{"formula": "fluorite CaF2", "case": "beryllium replacing calcium", "xc": "DD-RSH-CAM", "remark": "this charge state isn't settled", "distance from the Be atom to its nearest neighbour, F (charge -2) [Å]": 1.52, "displacement of the Be atom from the lattice site (charge -2) [Å]": 1.29, "distance from the Be atom to its nearest neighbour, F (charge -3) [Å]": 1.60, "displacement of the Be atom from the lattice site (charge -3) [Å]": 1.37, "distance from the Be atom to its nearest neighbour, F (charge -4) [Å]": 1.53, "displacement of the Be atom from the lattice site (charge -4) [Å]": 1.38}